According to rMS-RPBEl, a neutral Hg vacancy in Zn2HgCdSe4 (P1) (cell size N_atoms = 32) (remark: doubtful) has a total magnetic moment per cell of 0.496 μB and a maximum spin magnetic moment on a single atom of 0.088 μB.
According to DFT-LDA, a neutral As vacancy (site 4 of 4) in Al2Ga2PAs3 (Cm) (cell size N_atoms = 32) (remark: doubtful) has a total magnetic moment per cell of 0.000 μB and a maximum spin magnetic moment on a single atom of 0.000 μB.
According to DFT-LDA, a neutral Ga vacancy (site 5 of 6) in Ga8N7P (Cm) (cell size N_atoms = 32) (remark: doubtful: the moment doesn't fit the electron count, so bands are partly filled on this k-mesh) has a total magnetic moment per cell of 1.443 μB and a maximum spin magnetic moment on a single atom of 0.187 μB.
At the GGA-PBEsol level, Ru on the vanadium site in VMgO3 (Cmcm) (1-in-6 replacement) shows a total magnetic moment per cell of 7 μB and a maximum spin magnetic moment on a single atom of 1.097 μB.